Computed values

Formula	Symmetry	Functional	abs. cross section per particle volume (small sphere in water, 400–700 nm) [μm²/μm³]	abs. cross section per particle volume (small sphere in water, 700–1350 nm) [μm²/μm³]
Al4Ga2La3	C2/m	DFT-r2SCAN	15	5.4
Ti2WCu	Fm-3m	DFT-r2SCAN	11	3.7
hexagonal graphite (carbon)	-	r2SCAN+rVV10	10	5.9
alpha-tetragonal boron	-	DFT-r2SCAN	22	16
PdCuSe2	Pmna	DFT-r2SCAN	19	6.0
Fe3Hf2Si	P63/mmc	DFT-r2SCAN	12	3.7
IrNb6Sb	Pm-3	DFT-r2SCAN	10	2.6
PtCoHfMg	F-43m	DFT-r2SCAN	15	6.5
HfCoIr	Imma	DFT-r2SCAN	11	3.3
PtSr2SbN	P4/mmm	r2SCAN+rVV10	21	3.1
ordered Hf1.5Zr2.5N	Ibam	DFT-r2SCAN	19	5.5
GaPt2Sc2	C2/c	DFT-r2SCAN	18	5.3
Sn4Ni2La3	C2/m	DFT-r2SCAN	14	5.8
Co4TaMg	F-43m	DFT-r2SCAN	12	4.0
Al3CuPd12	P4/mmm	DFT-r2SCAN	16	4.7
MgNb2Ni9	P4/mmm	DFT-r2SCAN	8.2	2.2
SnAu2MgSr	I-4m2	DFT-r2SCAN	22	6.6
Hf4Se5S	C2/m	DFT-r2SCAN	17	4.3
Zn3Mg3La	P63/m	DFT-r2SCAN	13	3.4
Be8Re3W	P3m1	DFT-r2SCAN	12	4.7
Al12Cu5Ca2	R-3m	DFT-r2SCAN	9.5	2.9
Ca6Bi2NS	Fm-3m	r2SCAN+rVV10	5.4	13
Al3AuHf2	R-3m	DFT-r2SCAN	15	5.3
Bi3Au4Pd2	C2/m	DFT-r2SCAN	13	4.9
Ca2Pd4SnGe3	P-4m2	DFT-r2SCAN	36	3.9
Ru5Mo2SiB2	P4/mbm	DFT-r2SCAN	8.7	2.8
TaHfLaN3	P21/m	DFT-r2SCAN	14	8.0
InAu6Ba2Si	R-3m	DFT-r2SCAN	26	5.8
ordered ScMg0.5Hg0.5	Fm-3m	DFT-r2SCAN	19	7.5
YNi4Ge	Cmmm	DFT-r2SCAN	23	4.5
AlZnIrCa	C2/m	DFT-r2SCAN	19	6.1
Ga2Au2AgSr	P-3m1	DFT-r2SCAN	21	3.0